r²SCAN run on Si2CN4 in Aea2, substitutional Sc impurity at the C site (remark: this charge state isn't settled) finished: distance from the Sc atom to its nearest neighbour, N (charge +3) = 2.09 Å, displacement of the Sc atom from the lattice site (charge +3) = 2.63 Å, distance from the Sc atom to its nearest neighbour, N (charge +2) = 2.07 Å, displacement of the Sc atom from the lattice site (charge +2) = 2.41 Å, distance from the Sc atom to its nearest neighbour, N (charge +1) = 2.03 Å, displacement of the Sc atom from the lattice site (charge +1) = 2.30 Å
DD-RSH-CAM run on α-Si3N4 in P31c, substitutional Sc impurity at the Si site, Wyckoff position 6c, coordinated by 4 N at an average distance of 1.74 Å (remark: this charge state isn't settled) finished: distance from the Sc atom to its nearest neighbour, N (charge -5) = 1.99 Å, displacement of the Sc atom from the lattice site (charge -5) = 0.25 Å